First-principles data

1. amorphous InGaZnO4, Ga atom (bonded to 4 O; 3.60 Å from the defect) at an O vacancy (charge +2; the missing O was bonded to 2 In and 1 Zn; nearest metals In at 2.0 Å, In at 2.1 Å, Zn at 2.8 Å, Zn at 3.5 Å and Ga at 3.6 Å): DFT (r2SCAN) (remark: such values missed their lab check; a learned potential made the glass; includes a lasting rearrangement of the glass; the sign means little, as η is near 1) ⁷¹Ga C_Q 14.2 MHz, asymmetry parameter η of the electric field gradient tensor 0.92